DFT-LDA predicts that rock-salt CdS has a Debye temperature ΘD from the average sound velocity of 313.7 K. Measurements on CdS (hexagonal, P63mc) find a Debye temperature of 215 K.

PET-OMAD-S (machine-learned potential) gives In4Ga2Sb3As3 in Cm a Debye temperature ΘD from the average sound velocity of 219.8 K.

MACE-MPA-0 (machine-learned potential) predicts that GaAl5N3P3 in Cm has a Debye temperature ΘD from the average sound velocity of 503.4 K.

GGA-PBEsol gives ordered Cd0.8Mg0.2Se in I-4m2 a Debye temperature ΘD from the average sound velocity of 189.7 K.

r²SCAN predicts that In2GaAlO6 in P-6m2 has a Debye temperature ΘD from the average sound velocity of 562.5 K.

GGA-PBEsol gives beta-Co a Debye temperature ΘD from the average sound velocity of 538.8 K. Experimentally, it has a Debye temperature of 410 K (cubic).

GGA-PBEsol predicts that CSi7 in P-4m2 has a Debye temperature ΘD from the average sound velocity of 655.3 K.

GGA-PBE gives rock-salt MnTe (remark: not the ground state) a Debye temperature ΘD from the average sound velocity of 246.5 K. As measured, MnTe (hexagonal, P63/mmc) has a Debye temperature of 160 K.

GGA-PBEsol predicts that ZnSiN2 in R3m has a Debye temperature ΘD from the average sound velocity of 667.5 K.

DFT-LDA gives ordered GaP0.5As0.5 in P3m1 a Debye temperature ΘD from the average sound velocity of 383.8 K.

GGA-PBE predicts that RbKH2 in P4/mmm has a Debye temperature ΘD from the average sound velocity of 239.7 K.

GGA-PBEsol gives ordered Zr0.5Ti0.5N in P4/mmm a Debye temperature ΘD from the average sound velocity of 775.2 K.